ZnO, Zn-site Cd, defect conc. 1E20/cm³, charge 0 by PBEsol (partly with r2SCAN force constants) + T-matrix and Boltzmann transport (remark: the same calculation in r2SCAN missed its lab check; the longest shear waves are probably too slow) -> average inverse relaxation time for phonon-defect scattering at 0.5 THz 0.027 ns⁻¹, average inverse relaxation time for phonon-defect scattering at 1 THz 0.54 ns⁻¹
AlN, Al-site Mn, charge state -1, 5 unpaired electrons, free-carrier scattering neglected, defect concentration 1 × 10²⁰ cm⁻³ by PBEsol (partly with r2SCAN force constants) + T-matrix and Boltzmann transport (remark: the same calculation in r2SCAN missed its lab check on dopants that give free carriers; the defect's scattering is probably a little low; leaves out scattering by the defect's spin or reorientation) -> average inverse relaxation time for phonon-defect scattering at 2 THz 0.46 ns⁻¹, average inverse relaxation time for phonon-defect scattering at 3 THz 4.1 ns⁻¹, average inverse relaxation time for phonon-defect scattering at 4 THz 49 ns⁻¹, average inverse relaxation time for phonon-defect scattering at 6 THz 110 ns⁻¹, average inverse relaxation time for phonon-defect scattering at 8 THz 89 ns⁻¹, average inverse relaxation time for phonon-defect scattering at 12 THz 90 ns⁻¹
α-Ga₂O₃ (R-3c), O-site As, charge -1, defect conc. 1E20 cm-3, w/o free-carrier scattering by r2SCAN + T-matrix and Boltzmann transport (remark: this method missed its lab check on dopants that give free carriers; the defect's scattering is probably a little low) -> average inverse relaxation time for phonon-defect scattering at 1.5 THz 20 ns⁻¹, average inverse relaxation time for phonon-defect scattering at 2 THz 200 ns⁻¹, average inverse relaxation time for phonon-defect scattering at 3 THz 200 ns⁻¹, average inverse relaxation time for phonon-defect scattering at 4 THz 150 ns⁻¹, average inverse relaxation time for phonon-defect scattering at 6 THz 150 ns⁻¹, average inverse relaxation time for phonon-defect scattering at 8 THz 190 ns⁻¹
3C-SiC, Si-site Ca, q = -1, 1 unpaired spin, defect density 1e20 cm⁻³, without phonon-carrier scattering by PBEsol (partly with r2SCAN force constants) + T-matrix and Boltzmann transport (remark: the same calculation in r2SCAN missed its lab check on dopants that give free carriers; the defect's scattering is probably a little low; leaves out scattering by the defect's spin or reorientation; from a small supercell, whose images affect the defect strongly; sensitive to a small gap between the defect's levels) -> average inverse relaxation time for phonon-defect scattering at 2 THz 4.7 ns⁻¹, average inverse relaxation time for phonon-defect scattering at 3 THz 110 ns⁻¹, average inverse relaxation time for phonon-defect scattering at 4 THz 52 ns⁻¹, average inverse relaxation time for phonon-defect scattering at 6 THz 140 ns⁻¹, average inverse relaxation time for phonon-defect scattering at 8 THz 120 ns⁻¹, average inverse relaxation time for phonon-defect scattering at 12 THz 72 ns⁻¹
GaN, Zn at an interstitial site, charge +2, defect conc. 1E20 cm-3, w/o free-carrier scattering by r2SCAN + T-matrix and Boltzmann transport (remark: this method missed its lab check on dopants that give free carriers; the defect's scattering is probably a little low) -> average inverse relaxation time for phonon-defect scattering at 1 THz 0.12 ns⁻¹, average inverse relaxation time for phonon-defect scattering at 1.5 THz 0.76 ns⁻¹, average inverse relaxation time for phonon-defect scattering at 2 THz 3.4 ns⁻¹, average inverse relaxation time for phonon-defect scattering at 3 THz 95 ns⁻¹, average inverse relaxation time for phonon-defect scattering at 4 THz 110 ns⁻¹, average inverse relaxation time for phonon-defect scattering at 6 THz 110 ns⁻¹
zincblende AlP, Al-site As, charge +2, defect conc. 1E20 cm-3, w/o free-carrier scattering by r2SCAN + T-matrix and Boltzmann transport (remark: this method missed its lab check on dopants that give free carriers; the defect's scattering is probably a little low) -> average inverse relaxation time for phonon-defect scattering at 1 THz 0.13 ns⁻¹, average inverse relaxation time for phonon-defect scattering at 1.5 THz 0.81 ns⁻¹, average inverse relaxation time for phonon-defect scattering at 2 THz 3.2 ns⁻¹, average inverse relaxation time for phonon-defect scattering at 3 THz 30 ns⁻¹, average inverse relaxation time for phonon-defect scattering at 4 THz 74 ns⁻¹, average inverse relaxation time for phonon-defect scattering at 6 THz 45 ns⁻¹
alpha-Al₂O₃, O-site N, defect charge +5, off-center N resembling an interstitial next to a vacancy, scattering by free carriers excluded, 1e20 defects per cm³ by PBEsol (partly with r2SCAN force constants) + T-matrix and Boltzmann transport (remark: the same calculation in r2SCAN missed its lab check on dopants that give free carriers; the defect's scattering is probably a little low) -> average inverse relaxation time for phonon-defect scattering at 2 THz 4.0 ns⁻¹, average inverse relaxation time for phonon-defect scattering at 3 THz 22 ns⁻¹, average inverse relaxation time for phonon-defect scattering at 4 THz 110 ns⁻¹, average inverse relaxation time for phonon-defect scattering at 6 THz 370 ns⁻¹, average inverse relaxation time for phonon-defect scattering at 8 THz 340 ns⁻¹, average inverse relaxation time for phonon-defect scattering at 12 THz 330 ns⁻¹
zincblende GeSi, N at an interstitial site, ordered cell, defect charge -1, defect density 1e20 cm⁻³, scattering by free carriers not included by r2SCAN + T-matrix and Boltzmann transport (remark: this method missed its lab check on dopants that give free carriers; the real, disordered material conducts heat much less well) -> average inverse relaxation time for phonon-defect scattering at 0.5 THz 0.019 ns⁻¹, average inverse relaxation time for phonon-defect scattering at 1 THz 0.36 ns⁻¹, average inverse relaxation time for phonon-defect scattering at 1.5 THz 2.7 ns⁻¹, average inverse relaxation time for phonon-defect scattering at 2 THz 23 ns⁻¹, average inverse relaxation time for phonon-defect scattering at 3 THz 74 ns⁻¹, average inverse relaxation time for phonon-defect scattering at 4 THz 55 ns⁻¹
ZnInGaO4 (R3m), Na on In's site, ordered model, charge -2, no free-carrier scattering, 1e20 defects/cm³ by PBEsol (partly with r2SCAN force constants) + T-matrix and Boltzmann transport (remark: the same calculation in r2SCAN missed its lab check on dopants that give free carriers; the defect's scattering is probably a little low; the change in the bonds probably reaches beyond the atoms calculated; the real, disordered material conducts heat much less well) -> average inverse relaxation time for phonon-defect scattering at 0.5 THz 0.048 ns⁻¹, average inverse relaxation time for phonon-defect scattering at 1 THz 0.65 ns⁻¹, average inverse relaxation time for phonon-defect scattering at 1.5 THz 2.7 ns⁻¹, average inverse relaxation time for phonon-defect scattering at 2 THz 6.0 ns⁻¹, average inverse relaxation time for phonon-defect scattering at 3 THz 45 ns⁻¹, average inverse relaxation time for phonon-defect scattering at 4 THz 55 ns⁻¹
cubic diamond (C), Al at a substitutional site, charge -1, defect conc. 1E20 cm-3, w/o free-carrier scattering by r2SCAN + T-matrix and Boltzmann transport (remark: this method missed its lab check on dopants that give free carriers) -> average inverse relaxation time for phonon-defect scattering at 4 THz 0.26 ns⁻¹, average inverse relaxation time for phonon-defect scattering at 6 THz 1.6 ns⁻¹, average inverse relaxation time for phonon-defect scattering at 8 THz 7.4 ns⁻¹, average inverse relaxation time for phonon-defect scattering at 12 THz 310 ns⁻¹, average inverse relaxation time for phonon-defect scattering at 16 THz 160 ns⁻¹, average inverse relaxation time for phonon-defect scattering at 24 THz 100 ns⁻¹
MgO, O-site F, charge +1, defect conc. 1E20 cm-3, w/o free-carrier scattering by HSE06 (partly with r2SCAN force constants) + T-matrix and Boltzmann transport (remark: the same calculation in r2SCAN missed its lab check on dopants that give free carriers; the defect's scattering is probably a little low) -> average inverse relaxation time for phonon-defect scattering at 2 THz 0.31 ns⁻¹, average inverse relaxation time for phonon-defect scattering at 3 THz 1.5 ns⁻¹, average inverse relaxation time for phonon-defect scattering at 4 THz 4.1 ns⁻¹, average inverse relaxation time for phonon-defect scattering at 6 THz 14 ns⁻¹, average inverse relaxation time for phonon-defect scattering at 8 THz 69 ns⁻¹, average inverse relaxation time for phonon-defect scattering at 12 THz 95 ns⁻¹
Si, O at a substitutional site, q = 0, O displaced into an interstitial–vacancy-like geometry, n_def = 1 × 10²⁰ cm⁻³ by r2SCAN + T-matrix and Boltzmann transport (remark: this method missed its lab check) -> average inverse relaxation time for phonon-defect scattering at 1 THz 0.90 ns⁻¹, average inverse relaxation time for phonon-defect scattering at 1.5 THz 9.6 ns⁻¹, average inverse relaxation time for phonon-defect scattering at 2 THz 180 ns⁻¹, average inverse relaxation time for phonon-defect scattering at 3 THz 59 ns⁻¹, average inverse relaxation time for phonon-defect scattering at 4 THz 120 ns⁻¹, average inverse relaxation time for phonon-defect scattering at 6 THz 150 ns⁻¹
cubic BAs (F-43m), Sb on B's site, charge +1, 1 unpaired electron, no free-carrier scattering, 1e20 defects/cm³ by r2SCAN + T-matrix and Boltzmann transport (remark: this method missed its lab check on dopants that give free carriers; leaves out scattering by the defect's spin or reorientation) -> average inverse relaxation time for phonon-defect scattering at 1.5 THz 25 ns⁻¹, average inverse relaxation time for phonon-defect scattering at 2 THz 330 ns⁻¹, average inverse relaxation time for phonon-defect scattering at 3 THz 33 ns⁻¹, average inverse relaxation time for phonon-defect scattering at 4 THz 66 ns⁻¹, average inverse relaxation time for phonon-defect scattering at 6 THz 67 ns⁻¹, average inverse relaxation time for phonon-defect scattering at 8 THz 73 ns⁻¹
GaAs, As-site N, defect conc. 1E20/cm³, charge 0 by PBEsol (partly with r2SCAN force constants) + T-matrix and Boltzmann transport (remark: the same calculation in r2SCAN missed its lab check) -> average inverse relaxation time for phonon-defect scattering at 0.5 THz 0.012 ns⁻¹, average inverse relaxation time for phonon-defect scattering at 1 THz 0.26 ns⁻¹, average inverse relaxation time for phonon-defect scattering at 1.5 THz 3.0 ns⁻¹, average inverse relaxation time for phonon-defect scattering at 2 THz 21 ns⁻¹, average inverse relaxation time for phonon-defect scattering at 3 THz 74 ns⁻¹, average inverse relaxation time for phonon-defect scattering at 4 THz 12 ns⁻¹
GaP, P-site Sb, defect conc. 1E20/cm³, charge 0 by r2SCAN + T-matrix and Boltzmann transport (remark: this method missed its lab check) -> average inverse relaxation time for phonon-defect scattering at 0.5 THz 0.017 ns⁻¹, average inverse relaxation time for phonon-defect scattering at 1 THz 0.37 ns⁻¹, average inverse relaxation time for phonon-defect scattering at 1.5 THz 3.4 ns⁻¹, average inverse relaxation time for phonon-defect scattering at 2 THz 47 ns⁻¹, average inverse relaxation time for phonon-defect scattering at 3 THz 52 ns⁻¹
InP, H at an interstitial site, charge +1, defect conc. 1E20 cm-3, w/o free-carrier scattering by PBEsol (partly with r2SCAN force constants) + T-matrix and Boltzmann transport (remark: the same calculation in r2SCAN missed its lab check on dopants that give free carriers; the defect's scattering is probably a little low; rough, as an atom is too loosely held to be harmonic) -> average inverse relaxation time for phonon-defect scattering at 0.5 THz 0.55 ns⁻¹, average inverse relaxation time for phonon-defect scattering at 1 THz 71 ns⁻¹, average inverse relaxation time for phonon-defect scattering at 1.5 THz 48 ns⁻¹, average inverse relaxation time for phonon-defect scattering at 2 THz 39 ns⁻¹, average inverse relaxation time for phonon-defect scattering at 3 THz 9.3 ns⁻¹